First-principles data

## B3Ga2O9Tl in Cc
the Bethe-Salpeter equation (on r2SCAN's bands) results
E_b^BSE (lowest singlet exciton): 0.545 eV
energy of the first non-dark singlet exciton relative to the lowest singlet: 0.000 meV
singlet–triplet exchange splitting of the lowest exciton: 256.5 meV

## BaBiO2(IO3) in Cmc21
the Bethe-Salpeter equation (on r2SCAN's bands) results
E_b^BSE (lowest singlet exciton): 0.624 eV
energy of the first non-dark singlet exciton relative to the lowest singlet: 0.000 meV
singlet–triplet exchange splitting of the lowest exciton: 231.8 meV

## Lu4O35STa12 in Cm
the Bethe-Salpeter equation (on r2SCAN's bands) results
E_b^BSE (lowest singlet exciton): 0.697 eV
singlet–triplet exchange splitting of the lowest exciton: 119.3 meV

## BiCl6K3 in P21/c
the Bethe-Salpeter equation (on r2SCAN's bands) results
E_b^BSE (lowest singlet exciton): 1.672 eV
energy of the first bright exciton relative to the lowest singlet exciton: 0.000 meV
energy of the first non-dark singlet exciton relative to the lowest singlet: 0.000 meV
total oscillator strength f_tot of the first bright exciton: 0.35 per nm³
oscillator strength f of the lowest-energy bright exciton, maximized over light polarization: 1.1 per nm³
singlet–triplet exchange splitting of the lowest exciton: 802.8 meV